Calculated properties

Crystal, Space group, System, Functional, Remark, Result
VPd9Sn2, "P4/mmm, no. 123", "Si atom occupying a Sn lattice site (Si_Sn), substituted fraction x = 1/4", r2SCAN, -, density of states within about 0.4 eV of the Fermi level 0.492 states/eV per atom; spin polarisation near the Fermi level 33.41 %; largest spin moment on one atom 1.654 μB
Ru2CoNi, "P-6m2, no. 187", "(11-20) face, film thickness 6.5 Å", HSE06, -, density of states within about 0.2 eV of the Fermi level 0.413 states/eV per atom; spin polarisation near the Fermi level -11.01 %; largest spin moment on one atom 2.223 μB
PtAu3, P-6m2, "(11-20) surface, 5.6 Å film", HSE06, doubtful: it includes the strain energy of another functional's geometry, surface energy 1.25 J/m2
TiCu7Au2, "C2/m, no. 12", -, LDA, doubtful: it includes the strain energy of another functional's geometry, formation energy -0.04 eV/atom
CoCrAs2, "Pmn21, no. 31", -, HSE06, -, magnetic moment 0.85 μB/atom
NaTl2MnCl6, I4/m, "Sr substituting for Na, 1 in 5", PBEsol, -, net spin moment of the cell 21 μB; largest spin moment on one atom 3.716 μB
Ra2ScWO6, "Fm-3m, no. 225", -, BEEF-vdW, -, density of states within about 0.4 eV of the Fermi level 0.291 states/eV per atom
ScZr4, "C2/m, no. 12", "neutral Zr interstitial (Zr_i), 30-atom simulation cell, Sc-rich chemical potentials", HSE06, doubtful: it includes the strain energy of another functional's geometry, formation energy 2.56 eV
MnFe2Ni4Ga, Amm2, -, rev-vdW-DF2, -, density of states within about 0.4 eV of the Fermi level 1.052 states/eV per atom; spin polarisation near the Fermi level -28.74 %; largest spin moment on one atom 2.892 μB
AgAu3Al4O8, Imm2, -, r2SCAN, -, electron effective mass 0.60 m_e
Ag2CuSiS4, I-4, "neutral Ag vacancy (site 1 of 2), 32-atom cell, from the pure elements", r2SCAN+rVV10, -, formation energy 1.10 eV
PbCd3S4, "Pm, no. 6", "neutral Cd vacancy defect (v_Cd) (site 1 of 3), 32-atom host supercell", r2SCAN+rVV10, -, net spin moment of the cell 2 μB; largest spin moment on one atom 0.580 μB
SrCaSn, "F-43m, no. 216", -, PBEsol, without LO-TO splitting, highest zone-center phonon 147 cm-1
SrTiIr, "P4/nmm, no. 129", "Zr atom occupying a Ti lattice site (Zr_Ti), substituted fraction x = 1/8", r2SCAN, -, lattice constant a 4.318 Å; lattice constant c 8.309 Å; mean distance from the doped site to its 4 nearest neighbours 2.622 Å; change in volume per atom 0.250 %
Ti2Ni3Cu3, "R32, no. 155", "(10-10) face, film thickness 5.9 Å", r2SCAN, -, computed band gap 0.00 eV
WCo8, "I4/mmm, no. 139", -, r2SCAN, doubtful: it includes the strain energy of another functional's geometry, formation energy 0.13 eV/atom
LiZnPO4, I-4, -, optB88-vdW, -, computed band gap 4.35 eV
CdHg5Te6, P1, "neutral H interstitial, 24-atom cell", rev-vdW-DF2, -, computed gap between filled and empty levels 0.000 eV
Ba2Y2Bi2S, I4/mmm, "(100) surface, 5.2 Å film", PBEsol, -, density of states within about 0.2 eV of the Fermi level 1.395 states/eV per atom
HfNi2Si2, "I4/mmm, no. 139", "Mn atom occupying a Ni lattice site (Mn_Ni), substituted fraction x = 1/10", r2SCAN-L, -, density of states within about 0.4 eV of the Fermi level 0.540 states/eV per atom
Ba4GeBr4, "C2/m, no. 12", -, PBEsol, -, bulk modulus 16 GPa
MgCd2Te3, "P21, no. 4", "neutral Cd vacancy defect (v_Cd) (site 1 of 2), 24-atom host supercell", r2SCAN, "doubtful: the moment doesn't fit the electron count, so bands are partly filled on this k-mesh", net spin moment of the cell 1.576 μB; largest spin moment on one atom 0.251 μB
Nd2Cu2Cd, Cmmm, -, PBEsol+U, -, computed band gap 0.00 eV
Bi6SeS5Te3, Cm, -, r2SCAN+D3(BJ), -, electron effective mass 0.20 m_e
RbMnVCl6, "P312, no. 149", "(11-20) face, film thickness 6.3 Å", PBEsol, -, largest spin moment on one atom 4.225 μB
Li3UO4, I4/mmm, -, PBEsol, -, lattice constant a 4.442 Å; lattice constant c 8.377 Å; density 6.486 g/cm³; mean distance to the nearest neighbour 2.071 Å; shortest distance between two atoms 2.002 Å
HfIr6Si4, "P-6m2, no. 187", "neutral Ir vacancy defect (v_Ir) (12-fold site), 33-atom host supercell", r2SCAN, -, mean outward shift of the defect site's first shell of neighbours -0.035 Å; largest shift of a host atom 0.097 Å
BaCo6As4, "I4/mmm, no. 139", "(101) face, film thickness 11.2 Å", SevenNet-0 (machine-learned potential), -, surface energy 1.09 J/m2
NbVMn2, "P4/mmm, no. 123", "(110) face, film thickness 8.3 Å", SevenNet-0 (machine-learned potential), -, surface energy 2.43 J/m2
Ta2Se5, "Pmmn, no. 59", -, r2SCAN+D3(BJ), -, volume 31.9 Å³/atom
Ti2Sn6S2AsSe13, "Cm, no. 8", -, optB86b-vdW, -, density of states within about 0.4 eV of the Fermi level 0.329 states/eV per atom
Y2TaNbSe8, "C2, no. 5", -, r2SCAN, -, density 6.013 g/cm³; mean distance to the nearest neighbour 2.571 Å; lattice constant a 8.180 Å; lattice constant b 14.17 Å; lattice constant c 6.425 Å; β of the conventional cell 126.5 °